C9H20N2O4 [P21] / DFT (r2SCAN) / Eg (r2SCAN, no SOC): 5.49 eV
Ti2AuZn [Pmmm] / DFT (r2SCAN) / unscreened Drude plasma energy: 4.30 eV / lowest principal unscreened plasma frequency: 3.45 eV / lowest plasmon energy: 13.58 eV / plasmonic FOM (−Re ε/Im ε) at 633 nm: 0.02 / fraction of incident sunlight absorbed by an opaque specimen: 41 % / daylight transmission at 10 nm thickness: 27 %